DFT results

monoclinic ordered Sn0.5Ge1.5SiN4 (Pm), (001) in-plane biaxial strain of +1.6%, no out-of-plane cell relaxation / CHGNet 0.3.0 (machine-learned potential) / E_strain 6.855 meV atom⁻¹ / average in-plane stress (tensile positive) 5.104 GPa
monoclinic CoNiCu (C2), ε_biax = -4.5% in the (010) plane / MACE-MPA-0 (machine-learned potential) / E_strain 52.36 meV atom⁻¹ / average in-plane stress (tensile positive) -16.87 GPa